Computed values

Calculations on La₂PdAu (Pmc2₁) with DFT-r2SCAN yield an average volume per atom of 26.6 Å³ per atom.
With r2SCAN with spin–orbit coupling, we obtain for Y₄GeO₈ (Pnma) a valence-band spin-splitting energy of 0.00 meV, a coefficient α of the SOC-induced valence-band spin splitting of 0.00 eV Å, a spin-orbit-induced spin splitting in the conduction band of 0.00 meV and a k-linear conduction-band spin-splitting coefficient of 0.00 eV Å.
With DFT-r2SCAN, we obtain for NaBeVSe₃ (Cmcm) a magnetisation μ_0M of 0.19 T and a spin polarization at E_F of 100 %.
Calculations on Rb₃PrAc₂Se₆ (C2/m) with r2SCAN+rVV10 shifted to the HSE06 gap yield a refractive index at 33° from [001] at a wavelength of 589 nm of 2.23, a n_b(589 nm) of 2.37 and a real part of the refractive index at 589 nm with the electric field 50° off the a axis of 2.37.
Calculations on KMg₄Mn₆O₁₅ (Im-3m) with r2SCAN+U yield a modulus of elasticity in shear of 80.5 GPa, a tensile modulus of 199 GPa, a transverse contraction ratio of 0.24, a ρ_calc of 4.14 g cm⁻³, a bulk modulus (K) of 126 GPa and a universal elastic anisotropy index of 0.06.
With r2SCAN+rVV10, we obtain for CrIrTe (Cmcm) a modulus of elasticity in shear of 40.4 GPa, a tensile modulus of 95.9 GPa, a transverse contraction ratio of 0.19, a ρ_calc of 10 g cm⁻³, a bulk modulus (K) of 39.1 GPa and a universal elastic anisotropy index of 3.4.
With DFT-r2SCAN, we obtain for ScFeP (P-62m) a d ln μ/d ln V of the magnetic moment μ of 2.34 and a bulk modulus (K) of 128 GPa.
With DFT-r2SCAN, we obtain for Ti₂Ni₂Pd (P4/mbm) an unscreened free-carrier plasma energy ħω_p of 2.81 eV, a lowest unscreened intraband plasma energy over electric-field directions of 2.28 eV, a lowest plasmon energy of 11.14 eV, an opaque-surface solar absorptance α_sol of 42 %, a VLT (10 nm film) of 19 % and a hyperbolic bandwidth of 0.00 eV.
With r2SCAN+U, we obtain for Ra₂ScWO₆ (R-3m) a basal-plane hole effective mass of 3.4 m₀ and a hole eff. mass (c direction) of 2.3 m₀.
Calculations on YCuMo2O8 (P1) with r2SCAN shifted to the HSE06 gap yield a theoretical offset of the absorption onset above the band gap of 0.27 eV, a threshold energy for direct absorption of 10 per micrometer of 2.43 eV, a direct optical absorption coefficient α at λ = 589 nm of 2.8 per μm and an ideal solar conversion efficiency of a 0.5 micron thick PV cell without phonon-assisted absorption of 18.8 %.
With DFT-r2SCAN, we obtain for Sc₆Ru₅Pt (Cmmm) an average Bader charge of Sc of 1.51 e, an average Bader charge of Ru of -1.45 e and an average Bader charge of Pt of -1.82 e.
With DFT-r2SCAN, we obtain for LaHfIr₂Zn (I-4m2) a modulus of elasticity in shear of 23.5 GPa, a tensile modulus of 66.5 GPa, a transverse contraction ratio of 0.42, a ρ_calc of 12.5 g cm⁻³, a bulk modulus (K) of 133 GPa and a universal elastic anisotropy index of 1.9.
Calculations on BaHgSiS4 (Ama2) with r2SCAN+rVV10 yield an enthalpy of formation of -1.20 eV per atom.
With r2SCAN+rVV10, we obtain for Na2LiInBr4 (Cmcm) an electron effective mass of 1.20 m₀.
With DFT-r2SCAN, we obtain for YRhAg (P63/mmc) an average volume per atom of 19.3 Å³ per atom.
With DFT-r2SCAN, we obtain for Ti2CrRu (P4/mmm) an unscreened free-carrier plasma energy ħω_p of 4.82 eV, a lowest unscreened intraband plasma energy over electric-field directions of 4.31 eV, a lowest plasmon energy of 10.21 eV, an opaque-surface solar absorptance α_sol of 45 %, a VLT (10 nm film) of 13 % and a hyperbolic bandwidth of 0.00 eV.
Calculations on thallium bismuth telluride (R-3m) with r2SCAN+rVV10 yield a modulus of elasticity in shear of 20.4 GPa, a tensile modulus of 51.3 GPa, a transverse contraction ratio of 0.26, a ρ_calc of 8.00 g cm⁻³, a bulk modulus (K) of 34.6 GPa and a universal elastic anisotropy index of 2.9. As measured, TlBiTe2 (R-3m) has a density of 8.06 g/cm³ (rhombohedral, experimental density).
Calculations on Ti₂MoIr (Fm-3m) with DFT-r2SCAN yield a modulus of elasticity in shear of 91.6 GPa, a tensile modulus of 242 GPa, a transverse contraction ratio of 0.32, a ρ_calc of 10.6 g cm⁻³, a bulk modulus (K) of 221 GPa and a universal elastic anisotropy index of 0.17.
Calculations on K₂AgPbBr₅ (Cmc2₁) with r2SCAN+rVV10 yield an electric field gradient V_zz at Ag of 10.1 ×10²¹ V/m², an asymmetry parameter of the electric field gradient at Ag of 0.44, an electric field gradient V_zz at Pb of -5.67 ×10²¹ V/m² and an asymmetry parameter of the electric field gradient at Pb of 0.79.
With DFT-r2SCAN, we obtain for Zr₂Pt₂InSb (I-42d) an average QTAIM atomic volume of Zr of 14.9 Å³, an average QTAIM atomic volume of Pt of 26.7 Å³, an average QTAIM atomic volume of In of 21.5 Å³ and an average QTAIM atomic volume of Sb of 25.1 Å³.
With r2SCAN+U shifted to the HSE06 gap, we obtain for CrZrO4 (P2/c) a theoretical offset of the absorption onset above the band gap of 0.01 eV, a threshold energy for direct absorption of 10 per micrometer of 3.00 eV, a direct optical absorption coefficient α at λ = 589 nm of 0.00 per μm and an ideal solar conversion efficiency of a 0.5 micron thick PV cell without phonon-assisted absorption of 15.8 %.
With DFT-r2SCAN, we obtain for MgGa₂As₂ (R-3m) a modulus of elasticity in shear of 39.0 GPa, a tensile modulus of 97.6 GPa, a transverse contraction ratio of 0.25, a ρ_calc of 4.91 g cm⁻³, a bulk modulus (K) of 65.8 GPa and a universal elastic anisotropy index of 0.25.
With DFT-r2SCAN, we obtain for La₅Ag₄Ga (P4/mmm) an elastic constant C11 of 67.7 GPa, an elastic constant C12 of 47.4 GPa, an elastic constant C13 of 47.4 GPa, an elastic constant C33 of 69.0 GPa, an elastic constant C44 of 24.1 GPa and an elastic constant C66 of 25.6 GPa.
Calculations on V3TeCl7 (P3m1) with r2SCAN+U+rVV10 yield a formation energy relative to the convex hull of 143 meV per atom, a ρ_calc of 3.27 g cm⁻³ and an E_form (SOC) of -1.287 eV per atom.